DFT results

Hf$_2$MoMnAl$_2$ (Amm2) (+2% biaxial strain in the (010) plane, other dimensions held) was studied in PET-OMat-S (machine-learned potential), where its energy relative to the unstrained cell equals 12.40 meV/atom and its mean in-plane stress, positive in tension equals 5.744 GPa.
Ge$_2$ZrNbO$_6$ (P4/mmm) was studied in SevenNet-0 (machine-learned potential) (remark: without LO-TO splitting), where its highest zone-center phonon equals 762 cm⁻¹.